Simulation summary

exit-channel complex of the protolysis Al(CH$_3$)$_2$Cl(g) + HI(g) → Al(CH$_3$)$_2$I(g) + HCl(g), singlet; ωB97X-D3(BJ); r(Al–Cl) of the scissile bond: 2.63 angstrom; Mayer bond order of the reaction's scissile Al–Cl bond: 0.32; r(H–I) of the scissile bond: 2.82 angstrom; Mayer bond order of the reaction's scissile H–I bond: 0.05; Al–I distance (bond formed in the reaction): 2.52 angstrom; Mayer bond order of the new Al–I bond made by the reaction: 0.98
Pd$_2$Sn in Pnma, r2SCAN structure, axes b < a < c; LAK + Boltzmann transport with a constant relaxation time (remark: the same calculation in r2SCAN missed its lab check on Hall coefficients for a constant mean free path; a component's sign depends on the scattering that is assumed); weak-field ordinary Hall coefficient at 295 K with the magnetic field along the a axis: 0.621 ×10⁻¹⁰ m³/C; normal Hall coefficient at 295 K (low field along b, negative for n-type conduction): -3.05 ×10⁻¹⁰ m³/C; initial slope dρ_H/dB of the ordinary Hall resistivity at 295 K for B ∥ c (negative if electron-like): 1.71 ×10⁻¹⁰ m³/C; ordinary ⟨R$_H$⟩ (295 K, B → 0, orientation average): -0.240 ×10⁻¹⁰ m³/C
surface reaction CH$_2$_ads → CH_ads + H_ads on single-crystal Mo(111); optB88-vdW//rev-vdW-DF2 (remark: the same calculation in rev-vdW-DF2 missed its lab check); transition-state energy relative to the adsorbed reactant: 0.41 eV
single Si atom adsorbed on Ag(111); RPBE (remark: the same calculation in r2SCAN+rVV10 missed its lab check on barriers); minimum activation energy for surface diffusion by hopping: 0.058 eV; barrier for replacement of a surface-layer atom by the adatom (exchange process): 0.370 eV